Relaxed structures from a DFT study of Ge on Si's site at the Si core of the 90° Shockley partial in SiC (F-43m)

They can include metastable forms and reference structures, such as a clean host or a free molecule. Learned potentials proposed many of the starting structures, and made any amorphous part.

The defect in the dipole's cell (C288GeSi287, charge +1, net moment 1 μB), relaxed in r2SCAN:
576
Lattice="15.0888 -15.1411 0.0158 16.9147 15.1411 -0.0209 0 0 12.3218" pbc="T T T"
Si 17.458 -12.282 0.012
C 12.054 -10.413 0.012
C 17.395 -10.396 0.009
Si 13.836 -9.777 0.011
C 8.442 -7.882 0.018
C 13.823 -7.881 0.008
C 19.136 -7.865 0.006
Si 15.607 -7.253 0.008
Si 10.24 -7.243 0.006
Si 20.905 -7.249 0.005
C 15.644 -5.362 0.007
C 20.927 -5.378 0.009
Si 22.7 -4.783 0.025
Si 6.601 -4.703 0.015
Si 12.089 -4.717 0.004
Si 17.431 -4.732 0.005
C 22.752 -2.898 0.026
C 27.846 -2.915 0.009
C 6.527 -2.81 0.012
C 12.191 -2.822 0.004
C 17.536 -2.843 0.003
Si 2.874 -2.199 0.011
Si 14.032 -2.198 0.005
C 2.619 -0.309 0.031
C 14.289 -0.313 0.007
Si 0.809 0.324 0.003
Si 6.045 0.366 0.034
C 16.276 2.213 0
C 27.269 2.159 0.007
C 11.068 2.348 -0.003
Si 18.08 2.845 -0.003
Si 29.044 2.831 -0.005
Si 12.826 2.904 0.003
C 18.152 4.735 0.003
C 23.549 4.683 0.03
C 12.866 4.767 0.008
Si 25.351 5.33 0.006
Si 9.344 5.394 -0.009
Si 14.63 5.381 0.005
Si 19.95 5.354 0.007
C 9.34 7.246 0
C 14.636 7.257 0.008
C 19.966 7.253 0.004
Si 11.105 7.856 0.022
Si 16.4 7.889 0.002
Si 21.755 7.885 0.009
C 11.081 9.718 0.049
C 16.363 9.776 -0.002
C 21.731 9.788 -0.002
Si 12.827 10.358 0.007
Si 18.127 10.408 -0.006
C 18.031 12.299 -0.014
Si 14.471 12.909 -0.016
Si 10.923 0.506 0.133
Si 23.544 2.756 0.067
Si 24.523 -2.321 0.172
C 25.057 -0.498 0.608
Si 8.806 0.513 1.184
C 26.591 -0.492 1.317
C 13.054 -12.934 1.547
C 14.738 -10.405 1.55
C 20.031 -10.364 1.533
Si 16.505 -9.769 1.549
C 11.13 -7.886 1.549
C 16.491 -7.882 1.547
C 21.776 -7.879 1.541
Si 12.929 -7.254 1.55
Si 18.26 -7.247 1.547
C 12.965 -5.351 1.55
C 18.291 -5.366 1.546
Si 20.066 -4.75 1.548
Si 9.366 -4.667 1.513
Si 14.771 -4.729 1.548
C 20.148 -2.867 1.542
C 14.877 -2.835 1.55
C 9.408 -2.733 1.456
Si 11.333 -2.156 1.53
Si 16.696 -2.203 1.541
C 22.17 -0.38 1.491
C 16.933 -0.316 1.528
Si 18.761 0.313 1.5
Si 30.173 0.314 1.512
C 3.262 2.23 1.534
C 13.645 2.223 1.543
C 18.959 2.201 1.53
C 8.449 2.322 1.472
Si 20.795 2.805 1.535
Si 4.98 2.91 1.516
Si 15.426 2.854 1.542
Si 10.202 2.954 1.53
C 15.494 4.739 1.544
C 20.846 4.71 1.545
C 26.244 4.667 1.54
C 10.219 4.799 1.542
Si 6.695 5.408 1.512
Si 11.99 5.386 1.547
Si 17.275 5.37 1.543
C 17.29 7.26 1.543
Si 13.748 7.876 1.549
Si 19.071 7.891 1.542
C 19.041 9.787 1.537
Si 15.462 10.397 1.538
Si 20.82 10.428 1.536
C 15.371 12.282 1.525
Si 17.109 12.93 1.524
C 16.89 14.822 1.518
Si 14.814 -12.293 1.551
Si 11.131 -9.804 1.553
Si 23.546 -7.289 1.553
Si 7.545 -7.236 1.561
C 23.542 -5.443 1.561
C 7.55 -5.301 1.55
Si 25.291 -4.835 1.627
C 3.825 -2.814 1.556
Si 21.924 -2.27 1.556
Si 26.965 -2.327 1.556
Si 5.609 -2.152 1.571
C 5.338 -0.261 1.62
C 11.743 -0.296 1.591
Si 3.475 0.346 1.563
Si 13.498 0.335 1.559
Si 26.269 2.727 1.553
Si 22.654 5.327 1.569
C 11.988 7.246 1.559
C 22.667 7.251 1.551
C 13.714 9.752 1.55
C 25.263 -2.992 1.717
C 24.384 2.108 1.658
Si 23.919 0.234 1.871
C 9.089 -0.276 2.913
Si 8.595 -2.112 3.029
C 29.279 -0.335 3.011
Si 21.34 0.27 3.021
Si 27.401 0.266 2.964
Si 7.579 2.956 3.02
C 7.58 4.805 3.047
C 15.716 -12.925 3.09
Si 17.463 -12.282 3.092
C 12.051 -10.421 3.09
C 17.395 -10.4 3.088
Si 13.833 -9.781 3.089
Si 19.148 -9.756 3.083
C 8.442 -7.886 3.098
C 13.823 -7.886 3.088
C 19.131 -7.885 3.085
Si 15.607 -7.255 3.087
Si 20.894 -7.27 3.083
Si 10.236 -7.234 3.086
C 15.644 -5.364 3.087
C 20.903 -5.414 3.087
C 10.256 -5.303 3.075
Si 22.669 -4.843 3.094
Si 12.08 -4.706 3.089
Si 17.431 -4.733 3.085
Si 6.652 -4.645 3.095
C 22.675 -3.017 3.091
C 27.848 -2.901 3.104
C 12.162 -2.804 3.098
C 17.533 -2.845 3.083
C 6.647 -2.673 3.093
Si 2.867 -2.2 3.089
Si 14.023 -2.192 3.092
Si 19.325 -2.221 3.079
C 2.627 -0.307 3.088
C 14.29 -0.307 3.111
C 19.544 -0.333 3.058
Si 0.821 0.325 3.071
Si 16.104 0.326 3.086
Si 10.867 0.355 3.096
C 11.014 2.241 3.064
C 16.282 2.213 3.08
C 21.657 2.158 3.098
C 27.244 2.164 3.066
C 5.826 2.35 3.068
Si 18.087 2.843 3.075
Si 29.032 2.82 3.062
Si 12.791 2.861 3.078
C 12.846 4.738 3.086
C 18.158 4.736 3.08
C 23.546 4.681 3.13
Si 25.352 5.326 3.088
Si 9.343 5.406 3.077
Si 14.619 5.367 3.084
Si 19.956 5.358 3.084
C 14.628 7.247 3.087
C 9.338 7.256 3.085
C 19.976 7.264 3.082
Si 11.107 7.851 3.104
Si 16.396 7.884 3.083
Si 21.771 7.902 3.087
C 11.09 9.702 3.131
C 16.36 9.771 3.078
C 21.762 9.828 3.077
Si 12.827 10.361 3.096
Si 18.124 10.406 3.075
C 18.027 12.296 3.065
Si 14.465 12.918 3.057
Si 6.004 0.505 3.203
Si 23.533 2.757 3.187
Si 24.356 -2.346 3.269
C 23.843 -0.512 3.734
Si 8.116 0.52 4.266
C 22.303 -0.5 4.406
C 26.734 -0.379 4.549
C 13.039 -12.937 4.623
Si 14.807 -12.298 4.628
C 14.734 -10.408 4.63
C 20.03 -10.361 4.632
Si 11.149 -9.781 4.631
Si 16.502 -9.772 4.629
C 11.14 -7.872 4.626
C 16.488 -7.886 4.628
C 21.778 -7.877 4.624
Si 18.257 -7.251 4.624
Si 23.547 -7.279 4.64
Si 7.543 -7.237 4.638
Si 12.935 -7.248 4.627
C 12.97 -5.35 4.625
C 18.286 -5.373 4.626
C 23.544 -5.426 4.647
C 7.55 -5.305 4.634
Si 20.06 -4.764 4.625
Si 9.363 -4.669 4.627
Si 14.774 -4.729 4.626
C 20.134 -2.891 4.623
C 3.809 -2.831 4.624
C 14.882 -2.839 4.626
C 9.4 -2.735 4.625
Si 21.906 -2.327 4.613
Si 26.959 -2.271 4.634
Si 5.579 -2.156 4.627
Si 16.697 -2.203 4.623
C 16.933 -0.317 4.623
Si 3.419 0.341 4.642
Si 13.442 0.344 4.647
Si 18.741 0.317 4.605
Si 30.151 0.311 4.57
C 3.256 2.231 4.621
C 13.633 2.224 4.623
C 18.946 2.206 4.619
C 8.438 2.323 4.557
Si 20.775 2.82 4.623
Si 26.339 2.807 4.639
Si 4.978 2.915 4.622
Si 10.195 2.911 4.599
Si 15.424 2.851 4.619
C 15.492 4.737 4.623
C 20.838 4.72 4.629
C 26.279 4.711 4.624
C 10.215 4.771 4.612
Si 6.697 5.407 4.598
Si 11.984 5.376 4.628
Si 17.275 5.367 4.621
C 11.986 7.239 4.641
C 17.289 7.257 4.622
C 22.664 7.258 4.632
Si 13.747 7.87 4.629
Si 19.069 7.886 4.622
C 13.716 9.743 4.629
C 19.037 9.781 4.615
Si 15.462 10.397 4.617
Si 20.815 10.419 4.615
C 15.369 12.287 4.603
Si 17.109 12.931 4.602
C 16.888 14.825 4.583
Si 25.301 -4.823 4.686
C 25.278 -2.972 4.742
Si 11.294 -2.159 4.653
C 5.181 -0.286 4.672
C 11.573 -0.27 4.693
C 24.557 2.142 4.743
Si 22.647 5.339 4.651
Si 24.988 0.26 4.955
C 7.829 -0.285 5.988
Si 8.321 -2.148 6.103
C 19.631 -0.337 6.104
C 29.362 -0.338 6.127
Si 21.513 0.261 6.05
Si 27.567 0.265 6.083
C 21.689 2.158 6.139
C 5.874 2.259 6.146
Si 7.585 2.943 6.108
C 7.578 4.794 6.133
C 18.03 12.298 6.146
Si 14.47 12.909 6.144
C 15.71 -12.926 6.17
Si 17.458 -12.281 6.173
C 12.054 -10.414 6.173
C 17.395 -10.396 6.169
Si 13.836 -9.777 6.172
Si 19.145 -9.735 6.163
C 8.442 -7.882 6.18
C 13.823 -7.881 6.17
C 19.136 -7.865 6.165
Si 15.607 -7.253 6.169
Si 10.24 -7.243 6.167
Si 20.905 -7.249 6.164
C 15.644 -5.362 6.168
C 20.927 -5.378 6.169
C 10.27 -5.327 6.155
Si 22.7 -4.783 6.185
Si 6.601 -4.703 6.172
Si 12.089 -4.717 6.165
Si 17.432 -4.732 6.166
C 22.752 -2.898 6.187
C 27.845 -2.915 6.17
C 6.527 -2.809 6.164
C 12.19 -2.822 6.165
C 17.536 -2.843 6.164
Si 2.873 -2.2 6.171
Si 14.031 -2.198 6.166
Si 19.336 -2.219 6.155
C 2.616 -0.31 6.184
C 14.286 -0.313 6.167
Si 0.807 0.324 6.16
Si 16.092 0.326 6.155
Si 6.042 0.369 6.169
C 16.275 2.213 6.161
C 27.269 2.159 6.168
C 11.064 2.345 6.156
Si 18.08 2.844 6.157
Si 23.544 2.756 6.228
Si 29.044 2.831 6.156
Si 12.825 2.903 6.162
C 18.152 4.734 6.163
C 23.549 4.682 6.191
C 12.864 4.765 6.168
Si 25.351 5.33 6.167
Si 9.344 5.393 6.151
Si 14.629 5.38 6.165
Si 19.95 5.354 6.167
C 9.34 7.245 6.161
C 14.635 7.256 6.168
C 19.966 7.253 6.165
Si 11.104 7.856 6.183
Si 16.4 7.889 6.162
Si 21.755 7.885 6.169
C 11.081 9.717 6.21
C 16.362 9.775 6.158
C 21.731 9.788 6.158
Si 12.827 10.358 6.168
Si 18.126 10.408 6.155
Si 24.523 -2.321 6.333
Si 10.927 0.506 6.281
C 25.057 -0.498 6.769
Si 8.793 0.517 7.355
C 26.591 -0.492 7.478
C 9.405 -2.732 7.618
C 8.448 2.324 7.635
C 13.054 -12.934 7.708
Si 14.815 -12.294 7.712
C 14.739 -10.405 7.711
C 20.029 -10.357 7.69
Si 11.131 -9.804 7.714
Si 16.505 -9.769 7.71
C 11.13 -7.886 7.71
C 16.491 -7.883 7.708
C 21.776 -7.877 7.702
Si 12.929 -7.254 7.711
Si 23.547 -7.287 7.714
Si 7.544 -7.235 7.722
Si 18.261 -7.247 7.707
C 12.965 -5.351 7.711
C 18.291 -5.366 7.707
C 23.542 -5.442 7.722
C 7.548 -5.299 7.71
Si 20.066 -4.75 7.709
Si 9.365 -4.667 7.674
Si 14.771 -4.729 7.709
C 20.148 -2.867 7.703
C 3.82 -2.823 7.716
C 14.876 -2.835 7.711
Si 21.924 -2.27 7.716
Si 26.965 -2.327 7.717
Si 5.601 -2.163 7.72
Si 11.329 -2.158 7.69
Si 16.696 -2.203 7.702
C 22.17 -0.38 7.652
C 5.303 -0.287 7.721
C 11.732 -0.295 7.748
C 16.932 -0.317 7.689
Si 3.467 0.343 7.717
Si 13.496 0.338 7.718
Si 18.76 0.313 7.661
Si 30.174 0.313 7.673
C 3.263 2.229 7.695
C 13.643 2.224 7.703
C 18.958 2.2 7.691
Si 26.269 2.728 7.714
Si 20.795 2.805 7.696
Si 4.979 2.919 7.674
Si 15.426 2.854 7.703
Si 10.202 2.954 7.693
C 15.493 4.739 7.705
C 20.845 4.71 7.705
C 26.244 4.667 7.702
C 10.219 4.798 7.703
Si 22.654 5.327 7.73
Si 6.696 5.411 7.672
Si 11.99 5.386 7.708
Si 17.275 5.369 7.703
C 11.988 7.246 7.72
C 17.289 7.259 7.704
C 22.666 7.251 7.712
Si 13.748 7.876 7.71
Si 19.069 7.889 7.703
C 13.714 9.752 7.711
C 19.038 9.784 7.698
Si 15.462 10.396 7.699
Si 20.817 10.423 7.697
C 15.371 12.282 7.686
Si 17.109 12.93 7.685
C 16.892 14.822 7.679
Si 25.292 -4.834 7.788
C 24.384 2.108 7.819
C 25.263 -2.992 7.878
Si 23.919 0.234 8.032
C 9.099 -0.278 9.084
Si 27.402 0.266 9.125
C 17.396 -10.401 9.249
Si 13.834 -9.781 9.25
Si 19.148 -9.753 9.244
C 13.823 -7.886 9.249
C 19.131 -7.884 9.246
Si 15.607 -7.255 9.248
Si 20.895 -7.268 9.244
Si 10.236 -7.233 9.247
C 15.645 -5.364 9.247
C 20.903 -5.413 9.248
C 10.255 -5.302 9.235
Si 12.079 -4.706 9.25
Si 17.431 -4.733 9.246
C 17.533 -2.846 9.243
Si 19.325 -2.222 9.24
Si 8.593 -2.114 9.193
C 2.63 -0.309 9.249
C 19.544 -0.334 9.219
C 29.28 -0.335 9.173
Si 0.823 0.324 9.233
Si 16.102 0.327 9.246
Si 21.34 0.27 9.181
C 11.016 2.242 9.227
C 16.281 2.213 9.24
C 27.244 2.165 9.227
C 5.829 2.407 9.228
Si 18.086 2.842 9.236
Si 29.033 2.82 9.223
Si 12.793 2.862 9.241
Si 7.585 2.974 9.182
C 12.846 4.739 9.247
C 18.157 4.736 9.241
C 7.586 4.817 9.209
Si 25.352 5.326 9.249
Si 9.347 5.412 9.238
Si 14.62 5.367 9.245
Si 19.956 5.357 9.245
C 14.628 7.247 9.248
C 9.34 7.26 9.246
C 19.976 7.263 9.243
Si 16.396 7.883 9.244
Si 21.77 7.901 9.248
C 16.359 9.771 9.239
C 21.761 9.826 9.238
Si 18.123 10.405 9.236
C 18.026 12.295 9.226
Si 14.466 12.918 9.218
C 15.717 -12.926 9.251
Si 17.465 -12.283 9.254
C 12.051 -10.421 9.251
C 8.442 -7.884 9.259
Si 22.669 -4.842 9.255
Si 6.649 -4.644 9.256
C 22.675 -3.017 9.252
C 27.849 -2.901 9.265
C 12.16 -2.803 9.258
C 6.64 -2.669 9.253
Si 2.866 -2.204 9.25
Si 14.022 -2.192 9.253
C 14.284 -0.307 9.27
Si 10.873 0.356 9.263
C 21.657 2.157 9.259
Si 23.533 2.757 9.348
C 23.545 4.681 9.291
Si 11.109 7.854 9.265
C 11.092 9.704 9.292
Si 12.827 10.362 9.257
Si 24.356 -2.345 9.43
Ge 6.054 0.488 9.351
C 23.843 -0.512 9.895
Si 8.165 0.521 10.461
C 22.303 -0.5 10.567
C 26.734 -0.379 10.71
Si 30.152 0.311 10.732
C 8.441 2.329 10.719
C 16.891 14.824 10.745
C 13.04 -12.937 10.784
Si 14.808 -12.299 10.789
C 14.735 -10.408 10.791
C 20.029 -10.354 10.797
Si 11.149 -9.781 10.792
Si 16.503 -9.772 10.79
C 11.14 -7.872 10.786
C 16.488 -7.886 10.789
C 21.778 -7.874 10.786
Si 18.258 -7.251 10.786
Si 23.547 -7.277 10.802
Si 7.543 -7.236 10.8
Si 12.935 -7.248 10.788
C 12.97 -5.35 10.785
C 18.286 -5.373 10.787
C 23.544 -5.425 10.808
C 7.548 -5.303 10.796
Si 20.06 -4.764 10.787
Si 25.301 -4.822 10.847
Si 9.363 -4.669 10.788
Si 14.774 -4.729 10.787
C 20.134 -2.891 10.784
C 3.804 -2.839 10.786
C 14.882 -2.839 10.787
C 9.4 -2.736 10.787
Si 21.906 -2.327 10.774
Si 26.96 -2.27 10.795
Si 5.572 -2.164 10.8
Si 11.294 -2.157 10.816
Si 16.697 -2.203 10.784
C 16.932 -0.317 10.782
Si 3.421 0.338 10.807
Si 13.441 0.345 10.811
Si 18.74 0.317 10.765
C 3.259 2.23 10.782
C 13.634 2.224 10.785
C 18.946 2.206 10.78
Si 20.775 2.82 10.784
Si 26.339 2.807 10.8
Si 4.977 2.923 10.785
Si 10.201 2.915 10.764
Si 15.424 2.851 10.781
C 15.492 4.736 10.784
C 20.838 4.72 10.79
C 26.279 4.712 10.784
C 10.217 4.774 10.773
Si 22.647 5.339 10.812
Si 6.698 5.411 10.76
Si 11.986 5.377 10.79
Si 17.275 5.366 10.782
C 11.987 7.24 10.802
C 17.288 7.256 10.783
C 22.664 7.258 10.793
Si 13.748 7.871 10.79
Si 19.068 7.884 10.783
C 13.716 9.744 10.791
C 19.035 9.778 10.776
Si 15.462 10.398 10.778
Si 20.812 10.414 10.776
C 15.37 12.287 10.764
Si 17.11 12.931 10.764
C 25.278 -2.972 10.903
C 5.161 -0.313 10.888
C 11.575 -0.269 10.86
C 24.557 2.143 10.904
Si 24.988 0.26 11.116
C 7.826 -0.286 12.146
Si 21.512 0.261 12.211
Si 27.567 0.265 12.244
C 15.711 -12.925 12.332
Si 19.145 -9.735 12.328
C 10.271 -5.328 12.316
Si 19.336 -2.219 12.316
Si 8.32 -2.149 12.265
C 19.631 -0.337 12.265
C 29.362 -0.338 12.288
Si 16.093 0.326 12.316
C 21.689 2.159 12.3
C 5.875 2.258 12.307
Si 7.585 2.944 12.272
C 7.579 4.794 12.293
